{"formula": "chalcopyrite MgSnAs₂", "case": "temperature: 300, doping: 20", "xc": "r²SCAN with spin-orbit coupling", "n-type PF_max (300 K, τ = 10 fs) [μW/(cm K²)]": 1.1, "n-type PF_max (best axis, 300 K, τ = 10 fs) [μW/(cm K²)]": 1.1, "hole m*_cond at p = 10²⁰ cm⁻³ and 300 K [m_0]": 0.67, "p-type power factor maximised over carrier concentration at 300 K for a 10 fs scattering time [μW/(cm K²)]": 7.9, "p-type PF_max (best axis, 300 K, τ = 10 fs) [μW/(cm K²)]": 8.7}